Computed values

Crystal	Space group	Case	Theory	Remark	Result
(100) Cd2 Hg2 Te5 Zn1 surface	I-4m2, No. 119	slab thickness = 4.5 Å	BEEF-vdW	-	CBM depth below vacuum 3.89 eV
(100) Al4 In1 P1 Sb4 surface	I-4, No. 82	slab thickness = 19.2 Å	PBEsol	-	CBM depth below vacuum 4.31 eV
Ca1 Ge2 O5	Pbam, No. 55	P on the O site (P_O) (site 4 of 4), 1 in every 20 substituted	BEEF-vdW	-	total magnetization of the cell 1 Bohr magnetons; largest atomic spin magnetic moment 0.364 Bohr magnetons
Mo2 O6 Ti1 V1	R3, No. 146	Sc on the Ti site (Sc_Ti), 1 in every 4 substituted	r2SCAN+rVV10	doubtful	total magnetization of the cell 5.016 Bohr magnetons; largest atomic spin magnetic moment 1.700 Bohr magnetons
(11-20) La4 S1 Te3 surface	R-3m, No. 166	slab thickness = 10.9 Å	r2SCAN+rVV10	-	computed band gap 0.00 eV
Co1 Ga2 Ti1	Cmcm, No. 63	-	r²SCAN	-	lattice parameter a 3.959 Å; unit cell dimension b 9.114 Å; unit-cell edge length c 6.175 Å; crystallographic density Dx 7.340 g/cc; mean nearest-neighbour (NN) spacing 2.390 Å; shortest interatomic distance 2.370 Å
La1 S6 Y3	P21/m, No. 11	-	r²SCAN	-	volume per atom 24.1 Å^3/atom
Cd1 Hg4 S5	Cm, No. 8	-	PET-MAD-S 1.6 (machine-learned potential)	-	bulk modulus B 55 GPa
Hf5CN4	C2/m	(100) surface, 13.9 Å film	HSEsol	-	average DOS within approximately ±0.2 eV of the Fermi level 0.209 states/eV per atom
AgInTiS3	Cmcm	-	PET-MAD-S 1.6 (machine-learned potential)	-	bulk modulus B 57 GPa
Al1 Ta1 Ti1 W1	P4mm, No. 99	-	LDA	-	average DOS within approximately ±0.2 eV of the Fermi level 0.574 states/eV per atom; ⟨vF⟩ 2.879 10⁵ m/s
Co5 Mn2 Ni1	Cmmm, No. 65	Cu on the Mn site (Cu_Mn), 1 in every 8 substituted	MS1	-	average DOS within approximately ±0.4 eV of the Fermi level 0.888 states/eV per atom; spin polarization near the Fermi level -14.67 %; total magnetization of the cell 57.47 Bohr magnetons; largest atomic spin magnetic moment 3.165 Bohr magnetons
Ca1 In9 Y2	P4/mmm, No. 123	-	r2SCAN+rVV10	-	average DOS within approximately ±0.4 eV of the Fermi level 0.422 states/eV per atom
Zr4AlN3	P63/mmc	neutral Al-on-N antisite (site 2 of 2), 48-atom cell	HSE06	-	average DOS within approximately ±0.4 eV of the Fermi level 0.214 states/eV per atom
Br5 Cl1 Hf1 Rb2	I4mm, No. 107	S on the Br site (S_Br) (5-fold site), 1 in every 20 substituted	r2SCAN+rVV10	doubtful	computed largest spacing between adjacent energy levels near the Fermi level 1.897 eV
Mg1 Mn1 O6 Te1	P312, No. 149	neutral vacancy on the O sublattice (V_O), 27-atom supercell, referenced to the pure elements	r²SCAN	not the ground state	E_f 3.10 eV
tetragonal LaVO4	I41/amd, No. 141	Ta on the La site (Ta_La), 1 in every 6 substituted	TM	-	total magnetization of the cell 2 Bohr magnetons; largest atomic spin magnetic moment 0.804 Bohr magnetons
Ba6 S5 Te1	C2/m, No. 12	neutral H interstitial (H_i), calculated in a cell of 36 atoms	PBEsol	doubtful	computed largest spacing between adjacent energy levels near the Fermi level 0.949 eV
2H-NbTe2	-	2D sheet, 2-layer slab	BEEF-vdW	-	WF 5.32 eV
Ge2 Pt1 Rh1	Pmn21, No. 31	-	HSE06	doubtful: it includes the strain energy of another functional's geometry	formation energy from the elements -0.73 eV/atom
(101) Co1 Rh1 Ta4 surface	P4/mcc, No. 124	slab thickness = 5.8 Å	PET-OMat-S (machine-learned potential)	-	surface energy γ 2.48 J/m^2
N4 V1 W3	Pmm2, No. 25	neutral C interstitial (C_i), calculated in a cell of 32 atoms	PBEsol	-	average DOS within approximately ±0.4 eV of the Fermi level 0.433 states/eV per atom
Mn1 Ni5 Sb1	P4/mmm, No. 123	-	r2SCAN-L	-	average DOS within approximately ±0.4 eV of the Fermi level 0.790 states/eV per atom; spin polarization near the Fermi level 13.47 %; largest atomic spin magnetic moment 3.406 Bohr magnetons
Mo1 S3 Se1 Ta1	Pmc21, No. 26	2D sheet, 1 ML	HSE06+D3(BJ)	-	computed band gap 0.00 eV